Q: What does DFT (PBEsol) give for SrLaPt₂P₂ in P3̄m1?
A: The volume is 21.1 Å³ per atom.

Q: What does DFT (r2SCAN) give for AuNi₂InSn₄ in P3̄m1 ((112̄0)-plane biaxial strain: +0.5%)?
A: The volume is 20.8 Å³ per atom.